DFT results

Crystal  Space group  Case  Theory  Remark  Surface energy [J/m2]
V2GaN  P63/mmc  (10-11) surface  DFT (r2SCAN)  -  1.79
Zr2Co2In  P4/mbm  (110) surface  DFT (r2SCAN)  -  1.87
Hf2GaC  P63/mmc  (10-11) surface  DFT (r2SCAN)  -  2.19
MgGeAs2  I-42d  (102) surface  r2SCAN+rVV10  -  0.80
GaCu2Lu(10-13)  P63/mmc, hexagonal  -  DFT (r2SCAN)  -  1.47
Ni5GeP(101)  P4/mmm, tetragonal  without spin polarization  DFT-PBEsol  -  1.99
Pt3Bi4Te2  C2/m  (001) surface  r2SCAN+D4  -  0.38
SnAlCuSe4(102)  I-4, tetragonal  -  DFT (r2SCAN)  may be polar  0.54
Sn2NaSe3(010)  Immm, orthorhombic  -  r2SCAN+rVV10  -  0.40
PtC8S4F12(12-2)  P21/c, monoclinic  -  r2SCAN+D4  -  0.09
PrTi6As7O24  P1  (001) surface  DFT (r2SCAN)  may be polar  0.88
Ga6Fe6Y(001)  Immm, orthorhombic  -  DFT (r2SCAN)  -  1.66
MoNbB(001)  Cmcm, orthorhombic  -  DFT (r2SCAN)  -  3.47
Ti6C  P-31m  (10-10) surface  DFT (r2SCAN)  -  1.82
AlMn5(11-1)  P2/m, monoclinic  -  DFT (r2SCAN)  perhaps lowered by a distortion  1.58
Sr2IrTaO6  C2/m  (111) surface  DFT (r2SCAN)  -  1.69
AlNi9La2(101)  Cmmm, orthorhombic  -  DFT (r2SCAN)  -  1.77
TaS(0001)  P-6m2, hexagonal  -  r2SCAN+rVV10  -  0.89
USrF6(100)  Fm-3m, cubic  -  r2SCAN+rVV10  -  0.28
Pt5Pr(0001)  P6/mmm, hexagonal  -  DFT (r2SCAN)  -  1.89
Zr2Sm2O7(211)  Fd-3m, cubic  -  DFT (r2SCAN)  -  1.78
AlPt4Ge3(11-1)  Pm, monoclinic  -  DFT (r2SCAN)  -  1.36
NbLaN2(201)  P4/nmm, tetragonal  -  DFT (r2SCAN)  perhaps lowered by a distortion  1.09
Sc2InS  P63/mmc  (10-12) surface  r2SCAN+rVV10  -  1.34
gamma-K2CO3(001)  -  -  r2SCAN+rVV10  -  0.42
CoMn2B2(301)  P4/mbm, tetragonal  -  DFT (r2SCAN)  -  2.93
Ca16NiSi7O32  P1  (11-1) surface  DFT (r2SCAN)  -  1.05
Ti4InN3(10-10)  P63/mmc, hexagonal  -  DFT (r2SCAN)  -  1.84
Nb2NiSi2  Immm  (121) surface, no spin  DFT (r2SCAN)  -  2.24
MgCu2-type SrAl2  Fd-3m  (311) surface  DFT (r2SCAN)  -  0.80
Ga15MoGe4Sb8Te4(1-20)  P1, triclinic  -  r2SCAN+rVV10  may be polar  0.74
InYSr(0001)  P63/mmc, hexagonal  -  DFT (r2SCAN)  -  0.72